With DFT (r2SCAN), we obtain for a LuAgSn(10-10) slab [P-62m, #189] (outermost layer Sn, subsurface Lu and, on the other side, outermost layer Ag, subsurface LuAgSn) a surface energy averaged over both terminations of 1.27 J m⁻² and a half the trace of the mean surface stress tensor (tensile positive) of 0.9 N/m.
With DFT (r2SCAN), we obtain for a Sc5Si3(10-10) slab [P63/mcm, #193] (outermost layer Sc, subsurface Sc and Si and, on the other side, outermost layer ScSi, subsurface Sc) a surface energy averaged over both terminations of 1.63 J m⁻² and a half the trace of the mean surface stress tensor (tensile positive) of 0.7 N/m.
Calculations on an ordered Sn0.75Ge0.25O2(011) slab [Immm, #71] (outermost layer 2 O, subsurface SnGe and, on the other side, outermost layer 2 O, subsurface 2 Sn) with DFT (r2SCAN) yield a surface energy averaged over both terminations of 1.34 J m⁻² and a half the trace of the mean surface stress tensor (tensile positive) of 2.1 N/m.
Calculations on the (100) surface of half-Heusler NbCoSb [F-43m] (ending in NbSb over Co and, on the other side, ending in Co over NbSb) with DFT (r2SCAN) yield a surface energy averaged over both terminations of 1.59 J m⁻² and a half the trace of the mean surface stress tensor (tensile positive) of 0.1 N/m.
Calculations on a MnV5O12(110) slab [C2, #5] (outermost layer half a plane of O, subsurface VO (out of VO2) and O and, on the other side, outermost layer O (out of VO2), subsurface V, half a plane of O and O) with DFT (r2SCAN) yield a surface energy averaged over both terminations of 0.48 J m⁻² and a half the trace of the mean surface stress tensor (tensile positive) of 0.4 N/m.
With DFT (r2SCAN), we obtain for a MnNi4Ga3(10-11) slab [R-3m, #166] (outermost layer Mn, subsurface Ni and, on the other side, outermost layer Ni, subsurface Ga, Ni, Ga, Ni and Ga) a surface energy averaged over both terminations of 1.88 J m⁻² and a half the trace of the mean surface stress tensor (tensile positive) of 2.2 N/m.
With DFT (r2SCAN), we obtain for a Sc3MgIn4(101) slab [I4/mmm, #139] (outermost layer Mg, subsurface In and, on the other side, outermost layer In, subsurface Sc, In, Sc, In and Sc) a surface energy averaged over both terminations of 1.08 J m⁻² and a half the trace of the mean surface stress tensor (tensile positive) of 1.5 N/m.
Calculations on the (11-1) surface of IrVO5 [C2/c] (ending in O over 2 O and, on the other side, ending in O over Ir) with DFT (r2SCAN) yield a surface energy averaged over both terminations of 0.77 J m⁻² and a half the trace of the mean surface stress tensor (tensile positive) of -0.3 N/m.
With r²SCAN+rVV10, we obtain for a Sr5Al2As6(010) slab [Pbam, #55] (outermost layer Sr, subsurface Sr and As and, on the other side, outermost layer Sr, subsurface As) a surface energy averaged over both terminations of 0.94 J m⁻² and a half the trace of the mean surface stress tensor (tensile positive) of -0.2 N/m.
Calculations on a Pd3In7(100) slab [Im-3m, #229] (outermost layer Pd, subsurface 4 In and, on the other side, outermost layer Pd4In4, subsurface Pd) with DFT (r2SCAN) yield a surface energy averaged over both terminations of 1.03 J m⁻² and a half the trace of the mean surface stress tensor (tensile positive) of 0.3 N/m.
Calculations on a HfZr2N(021) slab [Cmc21, #36] (outermost layer half a plane of Zr, subsurface Zr and Zr and, on the other side, outermost layer half a plane of Zr, subsurface Hf) with DFT (r2SCAN) yield a surface energy averaged over both terminations of 2.23 J m⁻² and a half the trace of the mean surface stress tensor (tensile positive) of 2.1 N/m.
Calculations on an Ag3Sn(101) slab [I4/mmm, #139] (outermost layer Ag, subsurface Ag and Sn and, on the other side, outermost layer Ag, subsurface Sn) with DFT (r2SCAN) yield a surface energy averaged over both terminations of 0.83 J m⁻² and a half the trace of the mean surface stress tensor (tensile positive) of 0.7 N/m.
With DFT (r2SCAN), we obtain for a Heusler Cu2HfAl(100) slab (outermost layer HfAl, subsurface 2 Cu and, on the other side, outermost layer 2 Cu, subsurface HfAl) a surface energy averaged over both terminations of 2.10 J m⁻² and a half the trace of the mean surface stress tensor (tensile positive) of 3.3 N/m.
With DFT (r2SCAN), we obtain for a Li2Ca3N6(140) slab [Pmma, #51] (outermost layer 0.5 Ca (out of CaN), subsurface 0.5 N (out of 2 N), 0.5 N (out of 2 N), 0.5 N (out of CaN), half a plane of Li, half a plane of Ca, half a plane of Li, CaN0.5 (out of CaN), 1.5 N (out of 2 N), 1.5 N (out of 2 N), Ca0.5N (out of CaN) and Li) a surface energy averaged over both terminations of 0.91 J m⁻² and a half the trace of the mean surface stress tensor (tensile positive) of 0.1 N/m.
Calculations on an ordered Mg0.5Hg0.5Se(10-14) slab [R3m, #160] (outermost layer half a plane of MgHg, subsurface Se) with r²SCAN+rVV10 yield a surface energy averaged over both terminations of 0.52 J m⁻² and a half the trace of the mean surface stress tensor (tensile positive) of -0.2 N/m.
With r²SCAN+rVV10, we obtain for an AgInSeS(11-1) slab [Cc, #9] (outermost layer S, subsurface In and, on the other side, outermost layer Ag, subsurface S) a surface energy averaged over both terminations of 0.52 J m⁻² and a half the trace of the mean surface stress tensor (tensile positive) of -0.1 N/m.
With r²SCAN+U, we obtain for a MgZnMnF6(10-11) slab [P-31c, #163] (outermost layer F, subsurface F and Zn and, on the other side, outermost layer F, subsurface F and Mg) a surface energy averaged over both terminations of 0.81 J m⁻², a position of filled surface states above the valence band edge of 0.16 eV, a lowest empty surface level below the bottom of the conduction band of 0.34 eV and a half the trace of the mean surface stress tensor (tensile positive) of 0.6 N/m.
With DFT (r2SCAN), we obtain for a HfTi2Ni4Sb4(110) slab [I-42m, #121] (outermost layer Ni, subsurface Ti2Sb2 and, on the other side, outermost layer HfNi2Sb2, subsurface Ni) a surface energy averaged over both terminations of 1.65 J m⁻² and a half the trace of the mean surface stress tensor (tensile positive) of 1.1 N/m.
With DFT (r2SCAN), we obtain for a CaBi2RhO6(001) slab [P21/c, #14] (outermost layer half a plane of BiO, subsurface BiO and, on the other side, outermost layer half a plane of BiO, subsurface O) a surface energy averaged over both terminations of 0.86 J m⁻² and a half the trace of the mean surface stress tensor (tensile positive) of 0.8 N/m.
Calculations on a HfVGe(101) slab [I4/mmm, #139] (outermost layer half a plane of Hf, subsurface V and, on the other side, outermost layer half a plane of Hf, subsurface Ge) with DFT (r2SCAN) yield a surface energy averaged over both terminations of 2.61 J m⁻² and a half the trace of the mean surface stress tensor (tensile positive) of 1.6 N/m.
With DFT (r2SCAN), we obtain for the (101) surface of Ti8ON4 [P-4m2] (ending in half a plane of Ti over Ti2ON and, on the other side, ending in half a plane of Ti over Ti2N) a surface energy averaged over both terminations of 2.30 J m⁻² and a half the trace of the mean surface stress tensor (tensile positive) of 1.9 N/m.
Calculations on a CaAgAu2Ga2(0001) slab [P-3m1, #164] (outermost layer AuGa, subsurface Ag and, on the other side, outermost layer Ca, subsurface AuGa) with DFT (r2SCAN) yield a surface energy averaged over both terminations of 0.92 J m⁻² and a half the trace of the mean surface stress tensor (tensile positive) of 0.1 N/m.
Calculations on a Li9Al4Sn5(0001) slab [P-3m1, #164] (outermost layer Li, subsurface Sn) with DFT (r2SCAN) yield a surface energy averaged over both terminations of 0.18 J m⁻² and a half the trace of the mean surface stress tensor (tensile positive) of 1.2 N/m.
With DFT (r2SCAN), we obtain for a EuCo2Al9(10-10) slab [P6/mmm, #191] (outermost layer EuAl, subsurface 2 Al and, on the other side, outermost layer 2 Al, subsurface Co) a surface energy averaged over both terminations of 1.39 J m⁻² and a half the trace of the mean surface stress tensor (tensile positive) of 0.7 N/m.
With DFT (r2SCAN), we obtain for a Ti2Fe2RhIrAl2(101) slab [P-4m2, #115] (outermost layer 2 Ti, subsurface RhIr and, on the other side, outermost layer 2 Fe, subsurface 2 Al) a surface energy averaged over both terminations of 3.20 J m⁻² and a half the trace of the mean surface stress tensor (tensile positive) of 0.6 N/m.
With DFT (r2SCAN), we obtain for a MoSb2S(100) slab [C2/m, #12] (outermost layer half a plane of Sb, subsurface Sb, S and Sb and, on the other side, outermost layer half a plane of Sb, subsurface S, Sb, Mo, Mo, Sb, S, Sb, Sb, S and Sb) a surface energy averaged over both terminations of 0.43 J m⁻² and a half the trace of the mean surface stress tensor (tensile positive) of 0.7 N/m.
Calculations on a C15b CaMgNi4(100) slab (outermost layer Ca, subsurface 2 Ni and, on the other side, outermost layer 2 Ni, subsurface Mg) with DFT (r2SCAN) yield a surface energy averaged over both terminations of 1.54 J m⁻² and a half the trace of the mean surface stress tensor (tensile positive) of 2.3 N/m.
Calculations on a Sr3Ta4O12(110) slab [Im-3, #204] (outermost layer half a plane of O, subsurface Sr2Ta2O2, 4 O and SrTa2O2 and, on the other side, outermost layer half a plane of O, subsurface SrTa2O2, 4 O and Sr2Ta2O2) with DFT (r2SCAN) yield a surface energy averaged over both terminations of 1.60 J m⁻² and a half the trace of the mean surface stress tensor (tensile positive) of 1.1 N/m.
With DFT (r2SCAN), we obtain for a chalcopyrite zinc tin nitride(101) slab (outermost layer half a plane of Zn, subsurface N and Zn and, on the other side, outermost layer half a plane of Zn, subsurface N and Sn) a surface energy averaged over both terminations of 2.11 J m⁻² and a half the trace of the mean surface stress tensor (tensile positive) of -0.4 N/m.
With DFT (r2SCAN), we obtain for the (01-12) surface of Ta6Fe7 [R-3m] (ending in Fe over Ta, Fe and Ta2Fe2 and, on the other side, ending in Ta over Fe and Ta2Fe2) a surface energy averaged over both terminations of 2.98 J m⁻² and a half the trace of the mean surface stress tensor (tensile positive) of 2.5 N/m.
Calculations on a La6Ti3O5Se9(001) slab [C2/m, #12] (outermost layer Se, subsurface Se, LaTiSe (out of La2TiSe) and Se and, on the other side, outermost layer La (out of La2TiSe), subsurface Se, O, O, Se, Se, La, La2Ti, La, Se, Se, O, O, Se, Se, Se, La2TiSe and Se) with DFT (r2SCAN) yield a surface energy averaged over both terminations of 0.71 J m⁻² and a half the trace of the mean surface stress tensor (tensile positive) of 0.5 N/m.
With DFT (r2SCAN), we obtain for the (101) surface of SrCaZn2F8 [I-4] (ending in CaF over F and, on the other side, ending in SrF over F) a surface energy averaged over both terminations of 0.72 J m⁻², a position of filled surface states above the valence band edge of 0.17 eV and a half the trace of the mean surface stress tensor (tensile positive) of 0.7 N/m.